N1 P1 Se1 [P3_2, no. 145]
functional: TM
me*: 0.81 mₑ

Cd1 Hg2 Mg1 S4 [Pm, no. 6]
functional: HSEsol
me*: 0.15 mₑ

Na2PtBr6 [R-3]
functional: LDA
me*: 1.68 mₑ

ScZn2SbSO5 [P1]
functional: r2SCAN
me*: 0.32 mₑ

LiBiF6 [P312]
functional: HISS
me*: 1.06 mₑ

Au1 F1 K2 [R-3m, no. 166]
functional: PBEsol
me*: 0.48 mₑ

Cd6 S5 Se1 [C222, no. 21]
functional: r2SCAN
me*: 0.14 mₑ

Ag2HgSe4 [I41/a]
functional: HSE06
me*: 0.32 mₑ